compound, symmetry, case, functional, remark, result
clean (110) facet of Mo, -, "reaction GaMe3 → C3H8Ga* + H* (by C-H scission; GaMe3 = trimethylgallium) at a full inhibitor layer of (dimethylamino)trimethylsilane (bound by SiMe3(NMe2) → SiC5H14N* + ½ H2; 2.0 per nm²), in-plane cell area 1.54 nm², pressure of the gas 10 Pa", transition-state theory on rev-vdW-DF2//r2SCAN+rVV10, "not checked against measurements; from a constrained structure, not a true saddle; other bonds change too; the inhibitors move aside, over an unknown barrier; the top may be a constrained point on the way into the layer; with estimated vibrations", "log10(r_net / s⁻¹) per site at 150 °C, competing reactions neglected -6.0; log10(r_net / s⁻¹) per site at 250 °C, competing reactions neglected -4.9; log10(r_net / s⁻¹) per site at 350 °C, competing reactions neglected -4.1"
amorphous InGaZnO4 (cooled at 270 K/ps), -, "Ga atom (bonded to 4 O at 1.84 to 1.88 Å), defect-free, quenched sample 4", HSE06 on r2SCAN geometries, "such values missed their lab check; a learned potential made the glass; the sign means little, as η is near 1", ⁷¹Ga quadrupolar coupling constant C_Q 8.4 MHz
rock-salt MgO with 4 Be for Mg in 16 formula units, -, "one quasi-random cell, stress-free, space group P1, pseudocubic axes a ≤ b ≤ c", PBEsol, the same calculation in PBEsol on the r2SCAN+rVV10 structure missed its lab check, optical relative permittivity parallel to a 3.19; ε_∞ (E ∥ b) 3.20; c-axis electronic dielectric constant 3.19
exchange reaction In(CH3)3(g) + SiH2Cl2(g) → InH(CH3)2(g) + SiHCl2CH3(g), -, -, ωB97M-V//ωB97X-D3(BJ), not checked against measurements, ΔH_rxn at 298 K -41.4 kJ mol⁻¹; Gibbs free energy of reaction at 100 °C and 1 bar -39.1 kJ mol⁻¹; Gibbs free energy of reaction at 200 °C and 1 bar -39.2 kJ mol⁻¹; Gibbs free energy of reaction at 300 °C and 1 bar -39.4 kJ mol⁻¹; Gibbs free energy of reaction at 400 °C and 1 bar -39.7 kJ mol⁻¹
the aqueous cleavage of the Si-Si bond of Si(SiH3)3-SiH3 (a cluster model of silicon) by HF, -, "3 further explicit waters, etchant at 1 mol/L, associative path", ωB97M-V/SMD//B3LYP-D4, this method missed its lab check; the change with temperature is unreliable, Gibbs free energy of activation ΔG‡ at 80 °C for the greatest climb from the reactants or any previously reached minimum 151.7 kJ mol⁻¹; log10 of the pseudo-first-order Eyring rate constant per bond in s⁻¹ at 80 °C and 1 mol/L etchant -9.6
SrAu3In3, #59, "r²SCAN geometry, a < b < c setting", r2SCAN + spin-orbit coupling + Boltzmann transport with a constant relaxation time, the same calculation in r2SCAN missed its lab check on Hall coefficients for a constant mean free path; a component's sign depends on the scattering that is assumed, "ordinary R_H (B ∥ a, B → 0, 295 K) 4.80 ×10⁻¹⁰ m³/C; ordinary low-field Hall coefficient R_H for B ∥ b at 295 K (negative for electrons) 1.11 ×10⁻¹⁰ m³/C; low-field ordinary Hall coefficient R_H at 295 K for B ∥ c -0.481 ×10⁻¹⁰ m³/C; ordinary R_H at 295 K (low-field limit, directional average, negative if electron-like) 1.81 ×10⁻¹⁰ m³/C"
an isolated pair of neutral B and S atoms, -, "lowest electronic state found, relative to the separate atoms", scalar-relativistic r2SCAN, not checked against measurements, interaction potential at an internuclear distance of 0.3 Å 880.8 eV; interaction potential at an internuclear distance of 0.35 Å 614.3 eV; interaction potential at an internuclear distance of 0.4 Å 437.8 eV; interaction potential at an internuclear distance of 0.45 Å 319.1 eV; interaction potential at an internuclear distance of 0.5 Å 238.0 eV; interaction potential at an internuclear distance of 0.6 Å 141.9 eV
"electron-induced cleavage of a free IrCl2(NH2) molecule into neutral IrCl2, the NH2⁺ fragment ion and 2 outgoing electrons", -, -, ωB97M-V//ωB97X-D3(BJ), not checked against measurements, thermochemical threshold at 0 K 13.64 eV
a-Si2N2O with mixed termination (1.7 NH2 + 3.4 OH + 3.4 NH per nm²), -, "reaction O-H* + PH3 → O-PH2* + H2, 1.18 nm² supercell", r2SCAN+rVV10, one patch of a glass that a learned potential made; the slab has a lower form, H-H separation at the saddle point (bond formed in the reaction) 1.36 Å; P–O separation at the saddle point for the bond that forms 1.85 Å; O–H separation at the saddle point for the bond that breaks 1.04 Å; P–H separation at the saddle point for the bond that breaks 1.84 Å; lower bound on the imaginary frequency along the reaction coordinate at the transition state 712 cm⁻¹
polar orthorhombic HfO2 (space group 29) with cation-site Mg at 3.12% and compensating O vacancies on 1.56% of the O sublattice, -, "(111) film, biaxial strain ε = +1%, one Hf31MgO63 quasirandom cell, lowest-lying unconstrained +P to −P path found, 32 f.u.", r2SCAN, not checked against measurements, energy barrier for polarization reversal 60.0 meV per formula unit
gas-phase reaction MoOCl3 → MoCl3 + O, -, -, a collision-limit estimate on r2SCAN-D4//PBE0-D3(BJ) with Lindemann falloff, not checked against measurements, "log10(k_max / s⁻¹) at 300 °C in 100 Pa N2, with k_max an upper bound on the rate constant -39.1"
"aqueous cleavage of the Ga-O bond of Ga(OH)2(H2O)-OSn(OH)3 (a cluster model of an oxide of In, Ga, Zn or Sn, such as IGZO or ITO) by H2O2 (keeping its O-O bond)", -, "3 additional explicit waters, etchant concentration 1 mol/L, via initial coordination of the entering group to the metal", ωB97M-V/C-PCM//B3LYP-D4, "this method missed its lab check; the change with temperature is unreliable; the metal has fewer neighbors than in many solids, so may react far more easily than its film; the metal may hold too few waters; ωB97M-V's barriers on metals are below measured ones; forms with a further bridge, which can be much lower, were left out", log10 of the pseudo-first-order Eyring rate constant per bond in s⁻¹ at 80 °C and 1 mol/L etchant 2.9
the gas-phase dissociation GaCl2(OMe) → GaCl(OMe) + Cl, -, -, ωB97M-V//ωB97X-D3(BJ), not checked against measurements, dissociation energy at 0 K 4.20 eV
Co_4/TiC(100) (clean surface), -, most stable isomer not lying flat on the surface, r2SCAN+rVV10, -, shortest intracluster Co–Co distance 2.28 Å; shortest adsorbate–C(surface) distance 1.80 Å; sum of the Bader charges of the cluster atoms 0.40 e; net spin magnetisation of the cluster by Hirshfeld partitioning 7.5 μB; adhesion energy from a single-point free-cluster reference at the supported geometry (positive if bound) 7.51 eV
the gas-phase reaction BMe2(SiH3) → BMe(SiH3) + Me, -, -, a collision-limit estimate on r2SCAN-D4//PBE0-D3(BJ), not checked against measurements, "log10 k_∞ (s⁻¹), upper bound, 200 °C -24.6; log10 k_∞ (s⁻¹), upper bound, 300 °C -17.1; log10 k_∞ (s⁻¹), upper bound, 400 °C -11.9"
amorphous SiO2 with 4.1 OH per nm², -, "reaction O-H* + AlMe2(OiPr) → O-AlMe(OiPr)* + CH4 (AlMe2(OiPr) = isopropoxodimethylaluminium) at a full inhibitor layer of acetic acid (bound by AcOH + OH* → C2H3O2* + H2O; 3.4 per nm²), less one molecule per cell,, 1.45 nm² cell", ωB97M-V//r2SCAN+rVV10, not checked against measurements; one patch of a glass that a learned potential made; the slab has a lower form, "saddle-point energy relative to the isolated reactants -0.47 eV; activation barrier from the adsorbed state 0.96 eV; TS energy on the inhibited surface relative to that on the uninhibited surface, each at its best site 0.47 eV; reaction energy before product desorption, relative to the separated reactants -2.34 eV; reaction energy from the separated reactants to the separated products -2.64 eV"
"fluorine adatom on a single layer of GaS in vacuum, with no substrate", -, -, r2SCAN+rVV10, the same atoms are lower as another defect; such values missed their lab check, E(0/+) - E_VBM 1.06 eV; E_CBM - E(0/+) 1.74 eV; vacuum-aligned ε(+1/0) -5.43 eV; E(-/0) - E_VBM 1.64 eV; E_CBM - E(-/0) 1.16 eV; vacuum-aligned ε(0/-1) -4.85 eV
Ir(111) with a quarter monolayer of O adsorbed at fcc hollows in a (2×2) pattern, -, "F atom (bonded to Mo, and to Ir of the surface; one of 2 alike) of intact adsorbed MoF6, adsorption density 0.98 nm⁻²", r2SCAN on r2SCAN+rVV10 geometries, "partly dissociated, with a bond stretched by over 18%; a bond of the surface opens", "Q_Bader of F (ground state) -0.63 e; F Bader charge (core-hole state, incl. hole charge) -0.02 e; core-hole-induced increase in the adsorbate's Bader electron count (overestimates CT) 0.50"
HfSi, #62, Vac_Hf center, PBEsol + dilute-defect thermodynamics, not checked against measurements, "effective energy of formation of the defect at low temperature, stoichiometric crystal 2.29 eV"
third transition state in the aqueous cleavage of the Si-O bond of Si(OSiH3)F2-OSiH3 (a cluster model of SiO2) by H3PO4 with H3O⁺, -, "3 further explicit waters, etchant at 1 mol/L, its parts already together, associative path; at this point: Si-O breaks", B3LYP-D4/C-PCM, -, r(Si–O_leaving) 2.254 Å; imaginary-mode frequency ν_i (magnitude) 111 cm⁻¹
O-site N dopant in amorphous InGaZnO (In/Ga/Zn = 2/1/3), -, "threefold O site in the pristine host with Ga at 1.89 Å and In at 2.09 and 2.19 Å, E_F = E_C, ½N2 and ½O2 as references", r2SCAN, "a learned potential made the glass; not checked against measurements, and a related check on crystals missed; a single hole may be bound too weakly; one site in one model; may include the glass's own relaxation", formation energy of the defect in the 0 charge state 4.42 eV
gas-phase reaction ScCp2(SH) → ScCp2 + SH, -, -, PBE0-D3(BJ), not checked against measurements, bond dissociation enthalpy (BDE) at 298 K 371.4 kJ mol⁻¹; ΔS of reaction at T = 298 K and p = 1 bar 164 J/(mol K)
gas-phase dissociative electron attachment e⁻ + allyl → CH2=C=CH2 + H⁻, -, parent molecule: allyl radical, CCSD(T)//ωB97X-D3(BJ), not checked against measurements, thermochemical threshold at 0 K 1.68 eV
Rh, #225, "vacancy-mediated migration of ruthenium, substitutional on the Rh site, paired with V_Rh", r2SCAN, -, Bader atomic charge of ruthenium in the transition-state configuration 0.38 e; local magnetic moment on Ru in the transition state 1.69 μB; relaxation volume at the saddle point -1.4 Å³; shortest Ru-Rh interatomic distance at the saddle point 2.45 Å
"N,N'-dimethylacetamidinate on Al3Sc(111) with mixed Al–Sc termination", -, "1.16 nm² cell, Me-amd: N,N'-dimethylacetamidinate", RPBE//rev-vdW-DF2, "not checked against measurements; the surface itself rearranges; a forced packing, past saturation", "mean energy of formation per adspecies at a surface density of 4.3 nm⁻², relative to CH4(g), NH3(g) and H2(g) 6.32 eV"
Σ3 (22-1)/(001)[1-10] asymmetric tilt grain boundary in rock-salt ZrN, -, -, PBEsol + Landauer transport, the same calculation in r2SCAN missed its lab check on pure metals' clean boundaries; a lower structure may exist, Sharvin-corrected specific resistance 1.95 fΩ m²; ⟨R⟩ for electrons impinging from the (22-1) grain 69.7 %; ⟨R⟩ for electrons impinging from the (001) grain 66.7 %; G/A (Landauer) 0.3501 ×10¹⁵ S/m²
CH3C(NH)NH2(ads) → CH3C(N)NH2(ads) + H(ads) on the Co(0001) surface, -, -, RPBE//rev-vdW-DF2, -, reaction barrier measured from the adsorbed reactant 0.92 eV; transition-state energy relative to the gas-phase reactant 0.77 eV
Sb in place of one Si atom 0.6 Å below the Si-terminated C54-TiSi2(111) surface, -, "axes a < b < c, Sb relaxes off the site", rev-vdW-DF2, the clean surface is partly reconstructed, perpendicular height of antimony measured from the outermost atoms of the clean surface 0.17 Å; deviation of the antimony atom from the regular lattice position 0.83 Å; Sb–Si NN distance 2.67 Å; Sb–Ti NN distance 2.68 Å; Sb Bader charge -0.53 e; maximum relaxation distance of any host atom 0.13 Å
"monoclinic ZrO2(-111), hydroxylated (4.5 bridging OH per nm²)", -, "H2 adsorbed on a full inhibitor layer of acetic acid (bound by AcOH + OH* → C2H3O2* + H2O; 4.5 per nm²), 1.33 nm² supercell", r2SCAN+rVV10, -, "shortest hydrogen–zirconium distance, from the molecule to the surface 2.54 Å; net QTAIM (Bader) charge of the adsorbed species 0.01 e"
gas-phase dissociation FeCpCl → FeCp + Cl, -, -, r2SCAN-D4//ωB97X-D3(BJ), not checked against measurements; a ground state's spin is unsure, dissociation energy at 0 K 4.79 eV
gas-phase dissociative electron attachment e⁻ + i-C4H10 → iPr + CH3⁻, -, parent molecule: isobutane, PBE0-D3(BJ)//ωB97X-D3(BJ), not checked against measurements, thermochemical threshold at 0 K 3.62 eV
dissociative electron capture by gaseous TiF3Cl to give TiF2Cl + F⁻, -, -, r2SCAN-D4//ωB97X-D3(BJ), not checked against measurements, thermochemical threshold at 0 K 2.62 eV